Simulation summary

monoclinic P21/c HfO₂ with 6.25% cation-site Na doping and 4.69% of O sites vacant for charge compensation, zero pressure, one Hf₃₀Na₂O₆₁ SQS by r2SCAN+rVV10 => mean Born effective charge on Na atoms 1.11 e, mean Born effective charge on Hf atoms 5.04 e, mean Born effective charge on O atoms -2.51 e